anatase TiO2 (101) (bulk I41/amd, free-standing slab, 6 cation layers) ((2×1) surface supercell, unpassivated, 1 Ta_Ti + 1 N_O per 39 Å², dopants in the central layers) was studied in r²SCAN+rVV10 (remark: not checked against measurements), where its mean effective coordination number of Ta equals 5.9, its mean bond length of Ta equals 1.978 Å, its mean Bader charge of Ta equals 2.88 e, its mean number of cations bound to N equals 3, its mean bond length of N equals 1.930 Å and its mean Bader charge of N equals -1.40 e.
a free-standing (-111) slab of monoclinic (P21/c) ZrO2 with 6 cation layers (bare, doped with 1 Ta for Zr and 1 N for O per 44 Å² cell, dopants in the middle layers) was studied in r²SCAN+rVV10 (remark: not checked against measurements), where its mean effective coordination number of Ta equals 6.2, its mean bond length of Ta equals 2.053 Å, its mean Bader charge of Ta equals 2.88 e, its mean number of cations bound to N equals 4, its mean bond length of N equals 2.170 Å and its mean Bader charge of N equals -1.63 e.